## ZnSiN2 [I-42d], +2.4% biaxial strain in the (001) plane, other dimensions held
DD-RSH-CAM results
calculated band gap: 4.94 eV

## AlSiS [R-3m], +1.5% biaxial strain in the (0001) plane, other dimensions held
HLE17 results
calculated band gap: 2.10 eV

## TiTa2WN4 [P3m1]
rev-vdW-DF2 results
calculated band gap: 0.00 eV

## HfK2PbTe4 [P2/m]
TPSSh results
calculated band gap: 0.88 eV

## cubic KO3Ta, under uniaxial strain of +1% in the [110] direction
mBJ results
calculated band gap: 3.44 eV
measured: KO3Ta (Pm-3m): band gap 3.5 eV (n-type)

## HfNbO7Si2 [C2], using the HfVSi2O7 cell parameters
AM05 results
calculated band gap: 0.00 eV

## As2GaIn3PSb [Cm]
HISS results
calculated band gap: 0.35 eV

## AlAsGaN [Cc], using the GaAlNP cell parameters
evGW0@r2SCAN results
calculated band gap: 2.17 eV

## AgLa2Rh2 [P2/m], (001) biaxial strain, ε = -2.4%
PBEsol+DMFT results
calculated band gap: 0.00 eV

## HgGePAs [I212121], on the lattice of CdGePAs
M06-SX results
calculated band gap: 0.36 eV

## Ga6Hf2La3Sc [Cmmm]
vdW-DF2 results
calculated band gap: 0.00 eV

## NaH3N3C3O3Cl [R3m]
HLE16 results
calculated band gap: 4.59 eV

## CdMg3SeTe3 [Amm2]
HSE06 results
calculated band gap: 2.22 eV

## CaO [P4_2/mnm]
PBEsol results
calculated band gap: 3.02 eV
measured: CaO (rocksalt, Fm-3m): band gap 6.9 eV

## Ni3Zn [Pm-3m]
PBEsol results
calculated band gap: 0.00 eV

## Cu4InSc [F-43m]
revTPSS results
calculated band gap: 0.00 eV